Simulation summary

When trigonal Fe5 Pb1 (P$\bar{3}$m1, #164) (ferromagnetic) is calculated with PBEsol+SOC, the net magnetic moment is 1.9 μB/atom. When monoclinic Cd3 Mg4 Mn1 S4 Te4 (Cm, #8) (uniaxial strain ∥ [010]: +1.5%) is calculated with DFT (r2SCAN), the net magnetic moment is 0.3 μB/atom. We ran DFT (PBEsol) on KMoBr6 (R-3m) and found that its net magnetic moment is 0.1 μB/atom. We ran DFT (r2SCAN) on triclinic La4 Ni3 O10 Pt1 (P$\bar{1}$, #2) and found that its net magnetic moment is 0.2 μB/atom. When trigonal Co1 Cu2 Pt2 (P$\bar{3}$m1, #164) is calculated with DFT-LDA, the net magnetic moment is 0.4 μB/atom. We ran r²SCAN+SOC on hexagonal Fe1 In1 (P6/mmm, #191) (FM configuration) and found that its net magnetic moment is 1.2 μB/atom. When tetragonal Co2 Fe4 Mn1 Pd1 (I4/mmm, #139) is calculated with DFT (PBEsol), the net magnetic moment is 2.2 μB/atom. When tetragonal Co1 Pd4 (I4/m, #87) (alternating spin-up and spin-down (101) planes) is calculated with DFT (PBEsol), the net magnetic moment is 0.0 μB/atom. We ran DFT-LDA on FeCo3Pd3 (Imm2) (at 8 GPa) and found that its net magnetic moment is 1.3 μB/atom. We ran DFT-LDA on tetragonal Ag7 Co5 Cu2 (P4/mmm, #123) and found that its net magnetic moment is 0.6 μB/atom. When VSe2 (P63mc) is calculated with vdW-DF2, the net magnetic moment is 0.3 μB/atom. When tetragonal Fe2 Li2 O5 Se2 Sr3 (I4/mmm, #139) is calculated with DFT (r2SCAN), the net magnetic moment is 0.7 μB/atom. When trigonal Ag3 Co5 (P3m1, #156) (ferromagnetic) is calculated with AM05, the net magnetic moment is 1.0 μB/atom. We ran hybrid DFT (HSE06) on tetragonal Cu1 O8 Zn7 (P4/mmm, #123) (-1% biaxial strain parallel to (110)) and found that its net magnetic moment is 0.1 μB/atom. We ran TM on rhombohedral Cr1 N5 W3 Zr1 (R3m, #160) and found that its net magnetic moment is 0.3 μB/atom. When tetragonal Se4 Sr2 V1 (I4/mmm, #139) is calculated with hybrid DFT (HSE06), the net magnetic moment is 0.1 μB/atom. We ran PBEsol+U+SOC on tetragonal Br2 Cl2 Cr1 Rb2 (I4/mmm, #139) (alternating spin-up and spin-down (001) planes) and found that its net magnetic moment is 0.0 μB/atom. We ran DFT (PBEsol) on orthorhombic Fe2 Mn1 Ni2 Pd1 (Pmmm, #47) (pressurized to 3 GPa) and found that its net magnetic moment is 0.0 μB/atom. When FeNbO3 (R-3) is calculated with hybrid DFT (HSE06), the net magnetic moment is 0.6 μB/atom. When triclinic C$_4$H$_{24}$Cl$_2$N$_8$NiO$_8$S$_4$ (P$\bar{1}$, #2) is calculated with MGGAC, the net magnetic moment is 0.0 μB/atom. When monoclinic Co3 Ir1 Mo4 Rh8 (Cm, #8) is calculated with vdW-DF-cx, the net magnetic moment is 0.1 μB/atom. When orthorhombic Co3 Mn3 Ni2 (Immm, #71) is calculated with WC, the net magnetic moment is 1.6 μB/atom. We ran DFT (PBEsol) on rhombohedral Mn1 Sn1 Zn4 (R3m, #160) and found that its net magnetic moment is 0.0 μB/atom. We ran HISS on tetragonal Al2 Co1 (I4/mmm, #139) (with the lattice vectors of RuAl$_2$) and found that its net magnetic moment is 0.3 μB/atom.